Hf3Os2Bi2 in I4/mmm / r2SCAN / shear modulus 32 GPa / modulus of elasticity in tension 82 GPa
RbPrSe4 in P4/nbm / r²SCAN+rVV10 / shear modulus 21 GPa / modulus of elasticity in tension 54 GPa
TiO₂ in Pbcn / r2SCAN / shear modulus 108 GPa / modulus of elasticity in tension 279 GPa; vs measured: TiO2 (phase not stated): Young's modulus = 283 GPa (298 K, isotropic average from single-crystal elastic constants); TiO2 (rutile, P42/mnm): shear modulus = 108.1 GPa (isotropic polycrystalline average)
SmCo₂RuB₂ in Cmmm / r2SCAN / shear modulus 119 GPa / modulus of elasticity in tension 299 GPa